Simulation summary

ZrNbO3N [P-1] | r²SCAN with the gap of HSE06, with independent particles | film extinction coefficient at 532 nm: 0.00 | real part of the film's complex refractive index at 532 nm: 2.66
NiTiGe2O7 [P1], temperature: 300 | r²SCAN+U (remark: without scattering by spins) | largest principal value of the r2SCAN+U BTE lattice thermal conductivity tensor at room temperature: 6.42 W/m-K | orientation-averaged κ_ph at room temperature with all elements monoisotopic (Boltzmann transport, r2SCAN with a Hubbard U correction): 5.29 W/m-K | lattice thermal conductivity along the a axis at room temperature from the Boltzmann transport equation with r2SCAN+U: 5.00 W/m-K | lattice thermal conductivity along the b axis at room temperature (BTE, r2SCAN+U): 5.36 W/m-K | phonon thermal conductivity in the c direction at room temperature from the BTE with r2SCAN+U force constants: 5.65 W/m-K
MgCdSb2 [P212121], (001) surface | DFT (r2SCAN) | ionization potential (IP): 4.7 eV
CaCoTi2O6 [P42/nmc] | r²SCAN+U | calculated VBM–CBM gap: 2.0 eV
TlAsS2 [Cc] | DFT (r2SCAN) | density: 4.95 g/cm^3 | cohesive energy E_c: 3.01 eV per atom; vs measured: TlAsS2 (lorandite, P21/c): density 5.53 g/cm³ (specific gravity of mineral)
Dy2Ge2O7 [Fd-3m] | DFT (r2SCAN) | formation energy per atom: -2.9 eV per atom
MnO [I-4m2] | DFT (r2SCAN) | modulus of rigidity: 25 GPa | Young's modulus of elasticity: 71 GPa; vs measured: MnO (Fm-3m): shear modulus 67 GPa (polycrystal, 298 K); MnO (cubic, Fm-3m): Young's modulus 173 GPa (polycrystal, 293 K)
MgFeF4 [Cmmm] | r²SCAN+U | V/N: 12 Å3/atom
CrAlGe [Fdd2], double counting: fixed, bands: r2scan, kelvin: 600 | r²SCAN+DMFT at 600 K with a fixed double counting | sensitivity of the electrical resistivity to a factor-of-ten decrease in the assumed scattering rate: 21 % | electronic thermal conductivity κ_e in the paramagnetic state at 600 K from DMFT: 4.7 W/m-K
Fe2CoNi [Fm-3m] | DFT (r2SCAN) | modulus of rigidity: 48 GPa | Young's modulus of elasticity: 132 GPa
SnGe2N2 [Cmc21], temperature: 300 | hybrid DFT (HSE06) | highest principal lattice thermal conductivity at room temperature from the Peierls–Boltzmann equation with the HSE06 hybrid functional: 30.50 W/m-K | Tr(κ_L)/3 of the isotope-pure crystal at room temperature from the phonon Boltzmann equation with HSE06: 24.60 W/m-K | relative contribution of four-phonon processes to the scattering of heat-carrying modes at room temperature, from the Boltzmann transport equation with HSE06: 4.0 % | phonon mean free path at 50% cumulative lattice thermal conductivity at room temperature (BTE, HSE06): 281.8 nm | lattice thermal conductivity κ_a at room temperature (Boltzmann transport, HSE06 hybrid functional): 17.40 W/m-K | HSE06 phonon thermal conductivity in the b direction at room temperature from Boltzmann transport theory: 21.53 W/m-K
V4Mo2Si5 [Ibam] | DFT (r2SCAN) | bulk elastic modulus: 219 GPa
InGa2AlS4 [P3m1] | DFT (r2SCAN) | V/N: 24 Å3/atom
Sn4GeSbI [Fdd2], (013) surface | DFT (r2SCAN) | specific surface energy: 0.2 J m-2
Na2PbNiO4 [I-42d], temperature: 300 | Boltzmann equation in PET-OMat, on a structure that the potential relaxed and DFT didn't | mean lattice thermal conductivity κ_L at room temperature (BTE, machine learning potential): 3.53 W/m-K | BTE-calculated κ_latt in the direction of easiest heat flow at room temperature (ML interatomic potential): 3.56 W/m-K | phonon thermal conductivity κ_ph in the direction where it is lowest, from the Boltzmann equation with an ML potential at room temperature: 3.46 W/m-K | lattice thermal conductivity anisotropy ratio κ_max/κ_min at room temperature (BTE, machine-learned potential): 1.03 | average isotopically pure lattice thermal conductivity at room temperature (BTE, machine-learning potential): 3.53 W/m-K | mean frequency-normalised phonon linewidth at room temperature from MLIP-based Boltzmann transport: 2.72 %
BaCO3 [R3m] | HSE06, of the electrons alone, at long wavelengths | birefringence magnitude: 0.169 | refractive index n: 1.628; vs measured: BaCO3 (witherite, Pnma): size of the birefringence 0.148 (single crystal, at 589 nm), refractive index 1.6 (powder, pigment, direction-averaged)
Zr2B2C [R-3m] | DFT (r2SCAN) | phonon-limited resistivity at room temperature along the most conductive direction (r2SCAN): 7.33 μΩ·cm | ρ_max/ρ_min over crystal directions in r2SCAN: 1.09 | electrical resistivity due to phonon scattering at 77 K, calculated with Ziman's formula and the r2SCAN functional: 0.36 μΩ·cm | phonon-limited (1/ρ)(dρ/dT) at room temperature from r2SCAN: 0.528 % per K | Drude mean free time of electrons at room temperature from the r2SCAN functional: 37.5 fs | r2SCAN plasma frequency: 4.10 eV
CaCo4Sn2Sb10 [P1], temperature: 300 | r²SCAN+rVV10 | κ_L,c(300 K) from DFT (r2SCAN) + phonon BTE: 3.92 W/m-K
Zr2WN2 [P4/nmm], (001) surface | DFT (r2SCAN) | specific surface energy: 1.4 J m-2
Sc2Hf3Si3C [P63/mcm] | Meep, on r²SCAN | polarization extinction ratio (PER) of the wire grid at 365 nm: 28.8 dB | TM transmittance of the wire-grid polarizer at 365 nm: 66 %
Rb3ReO5 [P21/c] | DFT (r2SCAN) | formation energy per atom: -1.9 eV per atom
NiGa12O19 [R-3], temperature: 300 | Boltzmann equation in r²SCAN (remark: without scattering by spins) | r2SCAN BTE lattice thermal conductivity at room temperature, averaged over x, y and z: 7.60 W/m-K | smallest principal value of the lattice thermal conductivity tensor at room temperature calculated with the r²SCAN functional: 7.30 W/m-K | κ_L anisotropy (max/min) at room temperature from the r²SCAN phonon BTE: 1.11
LuCuZn2Te4 [R3m] | hybrid DFT (HSE06) | minimum vertical separation between the two lowest conduction bands near the CBM (HSE06, up to 5 eV): 1.33 eV | limited density-of-states mass m_d for electrons with the HSE06 hybrid functional: 1.49 mₑ
TaNb5Sn2 [P-4m2] | DFT (r2SCAN) | formation energy per atom: -0.2 eV per atom
RbBiMo2O8 [P21/c] | hybrid DFT (HSE06) | calculated VBM–CBM gap: 4.1 eV
ZrNbC2 [P63/mmc] | DFT (r2SCAN) | V/N: 12 Å3/atom
Re4FeOs3 [P-6m2] | DFT (r2SCAN) | formation energy per atom: 0.0 eV per atom
Ca3Lu2Si3O12 [Ia-3d] | DFT (r2SCAN) | formation energy per atom: -3.4 eV per atom
Pa3Tc2CoSn3 [P-62m] | DFT (r2SCAN) | bulk elastic modulus: 148 GPa
Ca5Ga6O14 [Cmc21] | DFT (r2SCAN) | thermal-conductivity-weighted median phonon mean free path at room temperature from r2SCAN BTE calculations: 31.0 nm | r2SCAN BTE 4ph share of heat-carrying phonon scattering at room temperature: 13.6 %
NiGa2 [Fm-3m], (110) surface, non-spin-polarized | DFT-PBEsol | work function φ: 4.7 eV
palladium disulfide [R-3m] | HSE06+D3, of the electrons alone, at long wavelengths | birefringence magnitude: 1.385 | refractive index n: 3.854